Computed values

* TlPtNb (F$\bar{4}$3m): r²SCAN directionally averaged hole effective mass (harmonic mean) 0.221 m_0
* GaAgCl$_3$Br (P1): r²SCAN (remark: doubtful: two programs disagree under PBEsol) directionally averaged hole effective mass (harmonic mean) 3.062 m_0
* BaLi$_4$Sb$_2$ (R$\bar{3}$m): PBEsol directionally averaged hole effective mass (harmonic mean) 0.318 m_0, polycrystalline shear modulus in the Voigt-Reuss-Hill approximation 24.48 GPa, E$_{Hill}$ 58.23 GPa, stiffness matrix element C11 73.37 GPa, stiffness matrix element C12 13.00 GPa
* VLi$_2$NaS$_2$Se$_2$ (Cmm2): PBEsol (remark: doubtful) directionally averaged hole effective mass (harmonic mean) 2.765 m_0